Computed values

## ZrAs₂O₅ (C2/c)
DFT-r2SCAN results
volume: 14.6 Å³/atom

## Y₂SbO₂ (I4/mmm)
DFT-r2SCAN results
volume: 19.6 Å³/atom

## Ta₃C₂ (tantalum carbide) (Fddd)
DFT-r2SCAN results
volume: 12.8 Å³/atom

## Ta₂IrAl₃ intermetallic (R3̄m)
DFT-r2SCAN results
volume: 15.3 Å³/atom

## Pt₇Au₃Se₂₀ (platinum gold selenide) (P2/m)
r2SCAN+rVV10 results
volume: 20.8 Å³/atom

## MgPt2Sn3 (I-42d)
DFT-PBEsol results
volume: 21.4 Å³/atom

## Hf₁₁Al₃B₁₆ (hafnium aluminum boride) (P6̄m2)
DFT-r2SCAN results
volume: 11.9 Å³/atom

## Sc₄GeSe₃ (I4/mmm)
DFT-r2SCAN results
volume: 20.5 Å³/atom